Computed values

According to r2SCAN, the (001) face of Pd4SiSb (space group Pnma, no. 62) has a surface energy of 0.9 J/m².
According to HSE06, KLuO2 (space group R-3m, no. 166) has a calculated least direct gap of 5.45 eV.
At the r2SCAN level, a neutral oxygen monovacancy in In2Ga4O9 (space group C2/m, no. 12) (O-rich chemical potentials) shows a formation energy of 4.1 eV.
According to r2SCAN, the (130) face of Zr3RhS (space group Cmcm, no. 63) has a work function of 3.9 eV.
According to r²SCAN, against HSE06's band edges, a manganese dopant on a silicon site in Ag2CdSiSe2S2 (space group C2, no. 5) has a defect's donor level, below the conduction-band bottom of 1.35 eV, a defect's acceptor level, above the valence-band top of 0.83 eV and a defect's deepest level, from the nearer band edge of 0.83 eV.
At the r²SCAN+U level, Ni8ScB15O32 (space group P1, no. 1) shows a density of 4.44 g/cm³ and an energy above competing phases of 68 meV/atom.
According to HSE06, Li24FeNb7O32 (space group R3m, no. 160) has a calculated band gap of 3.1 eV.
At the r2SCAN level, the (10-10) face of Y3SnN2 (space group P63/mmc, no. 194) shows a surface energy of 1.1 J/m².